Computed values

r2SCAN+rVV10+SOC gives Sr substituting for Ca in CaRh3Sn2 [P6mm] (1 in 6) a substitutional energy of 0.0 eV.

MS-PBEl predicts that Cd_Tl in Li2Tl [#63] (substituted fraction x = 1/12) (remark: doubtful: it includes the strain energy of another functional's geometry) has a substitutional energy of 0.2 eV.

DFT-PBEsol gives Rh_Ga (6-fold site) in monoclinic Ga2O3 (substituted fraction x = 1/12) a substitutional energy of 3.1 eV.

DFT-HSE06 gives Ni_Ir (4-fold site) in BaIr2Sn2 [#67] (substituted fraction x = 1/12) a substitutional energy of 0.4 eV.

DFT-r2SCAN predicts that Be_Ga in InGa2As2Sb [#119] (substituted fraction x = 1/10) (remark: doubtful) has a substitutional energy of 0.7 eV.

DFT-r2SCAN gives Bi substituting for In in In2Si2O7 [Fd-3m] (1 in 8) a substitutional energy of 2.3 eV.

TM gives Mo_Ta (site 2 of 2) in Ti3Ta2NbRu6 [#99] (substituted fraction x = 1/4) (remark: doubtful: it includes the strain energy of another functional's geometry) a substitutional energy of 1.2 eV.

DFT-r2SCAN gives S_O (3-fold site) in Zn2WO4 [#15] (substituted fraction x = 1/16) a substitutional energy of 3.4 eV.

DFT-HSE06 gives Mg_Bi in SrBi2O6 [#162] (substituted fraction x = 1/6) a substitutional energy of 1.8 eV.

r2SCAN+rVV10 predicts that Re_Ti in Ti3Se4 [#176] (substituted fraction x = 1/12) has a substitutional energy of 3.2 eV.

r2SCAN+rVV10 gives Ga_Ni in NiSi [#59] (substituted fraction x = 1/16) (remark: doubtful: it includes the strain energy of another functional's geometry) a substitutional energy of 3.1 eV.

DFT-PBEsol gives Zn substituting for Si in epsilon-FeSi [P213] (1 in 16) (remark: doubtful) a substitutional energy of 2.0 eV.